Calculated properties

When orthorhombic Cs$_2$RbAu$_3$ in Immm, no. 71 is calculated with HSE06, the calculated band gap E$_g$ is 1.4 eV.